Task: estimate the r2SCAN result for an O–H defect pair (O_S–H_i) in 2H-molybdenum disulfide (2H phase, experimental lattice parameters, 0 charge state, Cs symmetry).
Answer: d(H–O) at the defect 0.975 Å and total spin magnetic moment 1 Bohr magnetons

Q: What does HSE06 at r2SCAN's lattice give for a vacancy–H defect pair (v_Y–H_i) in cubic yttrium oxide (#206) (q = -2, point group C1)?
A: The d(H–O) at the defect is 0.970 Å and the H···O distance from the defect H atom to the nearest acceptor it points toward is 2.304 Å.

Task: estimate the PBEsol at r2SCAN's lattice result for the H interstitial (H_i) in quartz-type germanium dioxide (q = +1, point group C1).
Answer: d(H–O) at the defect 1.023 Å and H···O distance from the defect H atom to the nearest acceptor it points toward 1.812 Å

Q: What does HSE06 at r2SCAN's lattice give for a vacancy–H defect pair (v_Al–H_i) in theta-alumina (#12) (q = 0, point group C1)?
A: The d(H–O) at the defect is 0.962 Å and the H···O distance from the defect H atom to the nearest acceptor it points toward is 2.12 Å.